formula; method; remark; Al-C separation at the saddle point for the dissociating bond [Å]; magnitude of the TS imaginary frequency with the slab atoms held fixed [cm⁻¹]; ZPE correction to Ea,fwd [eV]
Al(N(CH3)2)(Cp)(ads) → Al(N(CH3)2)(ads) + Cp(ads) on NiAl(100) (Al termination); rev-vdW-DF2; the saddle is mainly another motion than the bond's breaking; 2.86; 160; -0.02